Simulation summary

| Crystal | Space group | Theory | net magnetic moment μ [μB/atom] |
|---|---|---|---|
| In2 Sn1 Sr1 Zn1 | I4mm | r²SCAN | 0.00 |
| double perovskite Ba2MgWO6 | Fm-3m | r²SCAN0 | 0.00 |
| Ag2CdSnTe3S | Cm | r²SCAN+rVV10 | 0.00 |
| Fe2CoAl | P4/nmm | r²SCAN | 1.56 |
| Ca1 N4 Ti3 | R-3m | r²SCAN | 0.00 |
| Zr3GeC | Cmcm | r²SCAN | 0.00 |
| Ti6GeC4As | P-6m2 | r²SCAN | 0.00 |
| CdGa4As4S | R3m | HSE | 0.00 |